## chalcopyrite CuInSe2 (space group I-42d)
r2SCAN meta-GGA results
mean linear thermal expansion (100 K): 5.1 ppm/K
mean linear thermal expansion (200 K): 8.1 ppm/K
mean linear thermal expansion (300 K): 8.8 ppm/K
mean linear thermal expansion (400 K): 9.1 ppm/K
mean linear thermal expansion (500 K): 9.3 ppm/K
mean linear thermal expansion (700 K): 9.4 ppm/K
experimental value: linear thermal expansion coefficient = 6.6 10⁻⁶/K

## Ca3MgSe4 (space group P4/mmm)
r2SCAN+rVV10 results
vibrational free energy (50 K): 28 meV/atom
vibrational free energy (100 K): 24 meV/atom
vibrational free energy (200 K): 4 meV/atom
vibrational free energy (298 K): -28 meV/atom
vibrational free energy (600 K): -167 meV/atom
vibrational free energy (1000 K): -412 meV/atom

## AgAlGeSe4 (space group I-4)
r2SCAN+rVV10 results
volume: 24.8 Å³/atom

## MnSc2Se2S2 (space group Cm), at 300 K
r2SCAN meta-GGA results
lattice thermal conductivity within one 100 nm grain (a): 1.4 W/(m K)
lattice thermal conductivity within one 100 nm grain (b): 3.0 W/(m K)
lattice thermal conductivity within one 100 nm grain (c): 1.6 W/(m K)